Calculations on a single Ru adatom on Cu(100) with Ni in a quarter of its top layer with r2SCAN+rVV10 (remark: this method missed its lab check on metal adatoms; the added element's arrangement is assumed) yield an Eb of the adatom relative to the free atom (negative = bound) of -4.302 eV.